Simulation summary

DFT-HSE06 predicts that an AgCa2(101) slab in I4/mcm (slab thickness = 12.2 Å) has a WF of 2.86 eV.

DFT-PBEsol gives the (11-20) surface of CaCuAs in P-6m2 (6.1 Å film) a WF of 3.76 eV.